formula, space group, method, remark, formation energy [eV/atom]
K2AgOI, P4/mmm, r2SCAN, -, -1.2
Sr4ZnCd, Cmmm, vdW-DF-C09, -, -0.2
CaCs₂Te₂, Ibam, revTPSS, doubtful: it includes the strain energy of another functional's geometry, -1.3
B7P2As3Sb2, R3m, PBEsol, -, 0.1
Ru₂MnHf, P4/mmm, optB86b-vdW, doubtful: it includes the strain energy of another functional's geometry, -0.3
Ga₂In₂PSb₃, P3m1, PBEsol, -, 0.0
Al₄HgSb₄S, R3m, LDA, doubtful: it includes the strain energy of another functional's geometry, -0.2
Os₃Ti₂Zr, P3̄m1, PBEsol, -, -0.6
CrCu₂S₄, I4̄2m, rVV10, -, -0.5
AlRu₂Ta, I4̄m2, r2SCAN, -, -0.4
ScOI, C2/m, N12, doubtful: it includes the strain energy of another functional's geometry, -2.5
Sn₃Ag, R3̄m, PET-OMat-S (machine-learned potential), -, 0.1
InGaY₃N₅, Imm2, PET-OMat-S+D3(BJ) (machine-learned potential), -, -1.1
Ra2SO, Imm2, PBEsol, -, -2.1
CdAg₃, Pm3̄m, PBEsol+SOC, -, -0.1
CaO₄, P2/m, SCAN+rVV10, -, -1.1
Lu₃AcO₆, Cm, PBEsol, -, -3.5
AuLi₄I₂Cl, P2/m, MACE-MPA-0+D3(BJ) (machine-learned potential), -, -1.2
AlPdCaSi₂, I4̄m2, r2SCAN, -, -0.7
AlAg₃La₂, Cm, r2SCAN, -, -0.4
GaZn₂Ru, P6₃/mmc, SOGGA, -, -0.1
niobium gallium carbide, R3m, r2SCAN, -, -0.6
TiTaZrSi₆, P2, SCAN+rVV10, doubtful: it includes the strain energy of another functional's geometry, -0.5
BaAg2SiS2Te2, C2, MS2, doubtful: it includes the strain energy of another functional's geometry, -0.7
Ga₂CuLiSe₃S, P1, r2SCAN, -, -0.8
HfSnO4, Pnc2, r²SCAN+D3(BJ)-ATM, doubtful: it includes the strain energy of another functional's geometry, -2.8
SnTa₂, I4/mmm, r²SCAN+rVV10, -, -0.1
CmCo2, Fd-3m, optB86b-vdW, not the ground state; doubtful: it includes the strain energy of another functional's geometry, 0.9
InGa2P3, Cc, PET-OMAD-S (machine-learned potential), -, -0.3
Ca2MgO3, Immm, MACE-MPA-0 (machine-learned potential), -, -2.9
BiSr₄TeSBr, I4̄m2, r2SCAN, -, -1.9
WZrHf₂N₄, P3m1, LDA, doubtful: it includes the strain energy of another functional's geometry, -1.9